Simulation summary

- Sc23WSe24S24 (P1): r²SCAN D_calc 4.22 g/cm3, decomposition energy ΔEd (compound minus competing phases) 100 meV per atom, atomization energy per atom 4.85 eV atom⁻¹, electronic DOS g(EF) 0.00 per eV per atom
- In2Si2O7 (C2/m): r²SCANh calculated min. direct gap 4.62 eV, calculated fundamental gap including spin–orbit effects 4.59 eV, D_calc 5.05 g/cm3, decomposition energy ΔEd (compound minus competing phases) -26 meV per atom [experiment: density 5112 kg/m³]
- HoPt7 (Fm-3m), (111) surface plane: RPBE DFT (RPBE) adsorption energy for N* 0.74 eV
- MgSn2O5 (Cmcm): HSE06 calculated min. direct gap 3.76 eV
- Ag5Pb2O6 (P-31m): r²SCAN D_calc 8.78 g/cm3, decomposition energy ΔEd (compound minus competing phases) -10 meV per atom, atomization energy per atom 3.40 eV atom⁻¹, electronic DOS g(EF) 0.10 per eV per atom
- Li3LaP2 (P-3m1), gap: G0W0, wavelength: 589, thickness: 500: an independent-particle absorption spectrum (r²SCAN, shifted to G0W0's gap) calculated energy of the absorption threshold above the fundamental gap 0.51 eV, index of refraction at 589 nm 3.64, birefringence at 589 nm 0.126
- LiSc3O4 (I4/mmm), (100) surface plane: r²SCAN+rVV10 work function 2.77 eV
- orthorhombic DyRhO3: r²SCAN volume per atom 11.4 Å³ per atom
- chalcopyrite ZnSiP2 (I-42d): HSE06 calculated energy band gap 1.99 eV [experiment: band gap 2.1 eV (chalcopyrite)]
- Sc2Tc (I4/mmm), (001) surface plane: GGA-PBEsol E_surf 0.83 J m⁻²
- Ba7In3O2 (Cmmm): r²SCAN elongation of the equilibrium morphology 1.06, flatness of the Wulff polyhedron 1.02, largest {hkl} Wulff area fraction 20 %, area-weighted mean surface energy from the Wulff construction 0.488 J m⁻², formation energy of a 5-nanometer particle -1.126 eV atom⁻¹, Wulff crystal sphericity 0.95
- FeAlTiO5 (Cmc21): a search for hops corrected in HSE06 (with a learned potential, which alone relaxed some or all structures) HSE06 migration barrier of interstitial Cu along the lowest-energy path 0.914 eV
- MgMnO(PO4) (Cc): r²SCAN+U shear modulus μ 52 GPa, tensile modulus 135 GPa
- GdBiSe3 (R3m): HSE06 calculated energy band gap 1.53 eV
- orthorhombic Bi2SiO5 (Cmc21): r²SCAN+rVV10 D_calc 7.97 g/cm3, decomposition energy ΔEd (compound minus competing phases) 2 meV per atom, atomization energy per atom 5.07 eV atom⁻¹
- AgIn15As16 (I-43m): r²SCAN+rVV10 volume per atom 27.9 Å³ per atom